First-principles data

We ran OFR2 on a neutral Al vacancy in Zn7Al (C2/m) (32-atom cell) and found that its density of states within about 0.4 eV of the Fermi energy is 0.317 states/eV per atom.
When the Ni$_\text{Au}$ defect (next to 7 In and 1 Sb) in trigonal Au$_{3}$In$_{4}$Sb$_{2}$ (P3m1, no. 156) (1 in 12) is calculated with HISS, the density of states within about 0.4 eV of the Fermi energy is 0.282 states/eV per atom.